Task: estimate the r²SCAN result for O_i at the Σ17 (1 -5 5)/(-7 -1 1) asymmetric GB of bcc Mo, 61.9° misorientation (60 sites prescreened with a machine-learned potential, this one at rank 26 from the most stable, 0.71 solute atoms per square nanometre).
Answer: shortest O-Mo distance 2.08 Å, Bader charge of the O solute -1.28 e and Voronoi volume of the O solute 10.6 Å³